Simulation summary

Compound & Case & Functional & Remark & ΔEB(Al 2p) referenced to the average line position inside the a-Al2O3 layer without the defect [eV] \\
\hline
amorphous Al2O3/amorphous SiO2 heterostructure & Al atom (bonded to 1 H at 1.62 Å and 4 O at 1.74 to 1.94 Å; bonded to the added H; 1.2 Å into the amorphous Al2O3 from the interface) at interstitial H (charge -1; 0.5 Å into the amorphous Al2O3 from the interface) in a stack & HSE06 ΔSCF & atoms' shifts narrowly missed their lab check; one small model of the interface; includes a wider rearrangement of the stack; the frozen core made Al's shifts 12% off in test molecules & -0.74 \\